PdVO4 (I41md) by HSE06 => electronic permittivity 9.82, refractive index 3.13, birefringence 0.294, reflectance below the gap 0.266, electronic polarisability 11.0 Å³ per formula unit
BaSr(CO3)2 (C2/c) by HSE06 => electronic permittivity 2.57, refractive index 1.60, birefringence 0.157, reflectance below the gap 0.054, electronic polarisability 11.9 Å³ per formula unit